With BLYP, we obtain for the ScBi3S6 (001) surface (P21/m, No. 11) (11.0 Å thin film) an ionisation energy of 4.30 eV.
With PET-MAD-S 1.6 (machine-learned potential), we obtain for the (110) surface of Mg3Zn2Sn (P4/mmm) (9.4 Å film) a surface formation energy of 0.67 J m-2.